Calculated properties

At the HSE06 level, TaNiP [P6_3/mmc] shows a formation energy from the elements of -0.77 eV/atom.